{"formula": "CsCl-type CoSi", "sg": "Pm-3m, cubic", "case": "-1.6% [001] uniaxial strain", "xc": "N12", "density of states within about 0.2 eV of the Fermi level [states/eV per atom]": 0.890, "mean Fermi velocity [10⁵ m/s]": 2.646, "spin polarisation near the Fermi level [%]": -47.06, "largest spin moment on one atom [μB]": 0.436, "energy relative to the unstrained cell [meV/atom]": -0.322, "uniaxial stress, positive in tension [GPa]": -0.619}
{"formula": "VPtS4", "sg": "P2/m", "xc": "rev-vdW-DF2", "density of states within about 0.2 eV of the Fermi level [states/eV per atom]": 0.423, "spin polarisation near the Fermi level [%]": 78.29, "largest spin moment on one atom [μB]": 1.100}
{"formula": "Ti4Mo5Al", "sg": "P4/mmm", "xc": "DFT (PBEsol)", "density of states within about 0.2 eV of the Fermi level [states/eV per atom]": 1.180}
{"formula": "intermetallic Pd5In", "sg": "C2/m, monoclinic", "xc": "r2SCAN meta-GGA", "density of states within about 0.2 eV of the Fermi level [states/eV per atom]": 0.767}
{"formula": "intermetallic Au3Li7", "sg": "C2/m, monoclinic", "case": "constrained to the Au3Ag7 lattice", "xc": "mBEEF", "density of states within about 0.2 eV of the Fermi level [states/eV per atom]": 0.362}
{"formula": "Au3InBi", "sg": "P3m1", "case": "+3% biaxial strain in the (0001) plane", "xc": "DFT (PBEsol)", "density of states within about 0.2 eV of the Fermi level [states/eV per atom]": 0.355, "mean in-plane stress, positive in tension [GPa]": 3.453}
{"formula": "UCuSb2", "sg": "P4/nmm", "xc": "HISS", "density of states within about 0.2 eV of the Fermi level [states/eV per atom]": 0.320, "spin polarisation near the Fermi level [%]": 31.75, "largest spin moment on one atom [μB]": 2.114}
{"formula": "intermetallic Ir2Pt2Cu3", "sg": "C2/m, monoclinic", "xc": "optPBE-vdW", "density of states within about 0.2 eV of the Fermi level [states/eV per atom]": 0.932}
{"formula": "Al4NbC5", "sg": "I4/m", "xc": "r2SCAN meta-GGA", "density of states within about 0.2 eV of the Fermi level [states/eV per atom]": 0.498}
{"formula": "intermetallic Cu3Ag", "sg": "Pmmn, orthorhombic", "case": "constrained to the Cu3In lattice", "xc": "r2SCAN meta-GGA", "density of states within about 0.2 eV of the Fermi level [states/eV per atom]": 0.323}
{"formula": "intermetallic La2Ir3CuGa4", "sg": "P-4m2, tetragonal", "case": "(110) plane strained biaxially by -2%", "xc": "r2SCAN+SOC", "density of states within about 0.2 eV of the Fermi level [states/eV per atom]": 0.671}
{"formula": "intermetallic LaGa2", "sg": "P6/mmm, hexagonal", "case": "ε = +2% along [1-100], all other strain components zero", "xc": "HISS", "density of states within about 0.2 eV of the Fermi level [states/eV per atom]": 0.377, "mean Fermi velocity [10⁵ m/s]": 6.448, "energy relative to the unstrained cell [meV/atom]": 5.252, "uniaxial stress, positive in tension [GPa]": 3.463}
{"formula": "B2 CdLa", "xc": "DFT (PBEsol)", "density of states within about 0.2 eV of the Fermi level [states/eV per atom]": 1.274, "mean Fermi velocity [10⁵ m/s]": 3.259, "shear modulus (Hill average) [GPa]": 18.64, "Young's modulus (Hill average) [GPa]": 49.76, "elastic constant C11 [GPa]": 58.72, "elastic constant C12 [GPa]": 45.87}
{"formula": "Sc3Mn2IrSnGe2", "sg": "Amm2, orthorhombic", "case": "+4.5% [010] uniaxial strain", "xc": "r2SCAN meta-GGA", "density of states within about 0.2 eV of the Fermi level [states/eV per atom]": 0.416, "spin polarisation near the Fermi level [%]": -2.81, "largest spin moment on one atom [μB]": 3.621}
{"formula": "fluorite-type CoSi2", "sg": "Fm-3m", "xc": "WC", "density of states within about 0.2 eV of the Fermi level [states/eV per atom]": 0.342, "mean Fermi velocity [10⁵ m/s]": 7.554, "shear modulus (Hill average) [GPa]": 71.94, "Young's modulus (Hill average) [GPa]": 192.0, "elastic constant C11 [GPa]": 259.1, "elastic constant C12 [GPa]": 159.7, "measured": "Young's modulus 160 GPa, C11 225 GPa (single crystal, 298 K, ultrasonic), C12 138 GPa (single crystal, 298 K, ultrasonic)"}
{"formula": "intermetallic NbWCo8", "sg": "P4/m, tetragonal", "xc": "WC", "density of states within about 0.2 eV of the Fermi level [states/eV per atom]": 1.241, "spin polarisation near the Fermi level [%]": -43.48, "largest spin moment on one atom [μB]": 1.278}
{"formula": "intermetallic Ru4Ni5Pt", "sg": "Amm2, orthorhombic", "case": "constrained to the Co4Ni5Pt lattice", "xc": "HSE06 hybrid DFT", "density of states within about 0.2 eV of the Fermi level [states/eV per atom]": 0.708}
{"formula": "intermetallic CoNi2CuSn4", "sg": "P3m1, trigonal", "case": "under +3.38% shear between [0001] and [11-20]", "xc": "DFT-LDA", "density of states within about 0.2 eV of the Fermi level [states/eV per atom]": 0.573, "energy relative to the unstrained cell [meV/atom]": 5.294, "shear stress [GPa]": 3.050}
{"formula": "intermetallic TiZrBi", "sg": "P4/nmm, tetragonal", "xc": "PBEsol+U", "density of states within about 0.2 eV of the Fermi level [states/eV per atom]": 1.356}
{"formula": "A15 V3Ge", "xc": "rSCAN", "density of states within about 0.2 eV of the Fermi level [states/eV per atom]": 1.434}
{"formula": "Sc5P4S", "sg": "I4/mmm, tetragonal", "case": "under an applied pressure of 9 GPa", "xc": "DFT (PBEsol)", "density of states within about 0.2 eV of the Fermi level [states/eV per atom]": 0.193}
{"formula": "In", "sg": "R-3m, rhombohedral", "xc": "DFT (PBEsol)", "density of states within about 0.2 eV of the Fermi level [states/eV per atom]": 0.469, "mean Fermi velocity [10⁵ m/s]": 12.11}
{"formula": "hafnium zirconium iridium boride HfZrIr6B", "sg": "F-43m, cubic", "xc": "HSE06 hybrid DFT", "density of states within about 0.2 eV of the Fermi level [states/eV per atom]": 0.290}
{"formula": "tantalum molybdenum carbide Ta3MoC4", "sg": "I4/mmm, tetragonal", "xc": "DFT (PBEsol)", "density of states within about 0.2 eV of the Fermi level [states/eV per atom]": 0.400, "shear modulus (Hill average) [GPa]": 216.6, "Young's modulus (Hill average) [GPa]": 537.9, "elastic constant C11 [GPa]": 767.1, "elastic constant C12 [GPa]": 141.9, "elastic constant C13 [GPa]": 134.7}
{"formula": "rubidium cobalt oxide RbCo3O6", "sg": "C2/m, monoclinic", "xc": "BEEF-vdW", "density of states within about 0.2 eV of the Fermi level [states/eV per atom]": 0.663, "spin polarisation near the Fermi level [%]": -92.21, "largest spin moment on one atom [μB]": 0.531}
{"formula": "Cd3Sn2Se2Te3", "sg": "C2/m, monoclinic", "case": "(001) plane strained biaxially by +0.75%", "xc": "DFT (PBEsol)", "density of states within about 0.2 eV of the Fermi level [states/eV per atom]": 0.161, "energy relative to the unstrained cell [meV/atom]": 0.698, "mean in-plane stress, positive in tension [GPa]": 0.605}
{"formula": "lead zinc telluride PbZnTe2", "sg": "R-3m, rhombohedral", "xc": "DFT (PBEsol)", "density of states within about 0.2 eV of the Fermi level [states/eV per atom]": 0.224, "mean Fermi velocity [10⁵ m/s]": 6.030}
{"formula": "intermetallic NiAl4", "sg": "I4/m, tetragonal", "xc": "BLYP", "density of states within about 0.2 eV of the Fermi level [states/eV per atom]": 0.410}
{"formula": "calcium platinum boride CaPt6B2", "sg": "P6/mmm, hexagonal", "xc": "rMS-RPBEl", "density of states within about 0.2 eV of the Fermi level [states/eV per atom]": 0.298}
{"formula": "Hf3Zr2N5", "sg": "C2/m", "case": "on the lattice of Hf3Nb2N5", "xc": "DFT (PBEsol)", "density of states within about 0.2 eV of the Fermi level [states/eV per atom]": 0.302}
{"formula": "vanadium telluride VTe2", "sg": "P6_3mc, hexagonal", "xc": "r2SCAN+rVV10", "density of states within about 0.2 eV of the Fermi level [states/eV per atom]": 0.681, "spin polarisation near the Fermi level [%]": 75.36, "largest spin moment on one atom [μB]": 1.611}
{"formula": "intermetallic Ni8Cd", "sg": "I4/mmm, tetragonal", "xc": "r2SCAN meta-GGA", "density of states within about 0.2 eV of the Fermi level [states/eV per atom]": 1.283, "spin polarisation near the Fermi level [%]": -75.13, "shear modulus (Hill average) [GPa]": 81.81, "Young's modulus (Hill average) [GPa]": 214.1, "elastic constant C11 [GPa]": 303.4, "elastic constant C12 [GPa]": 98.92}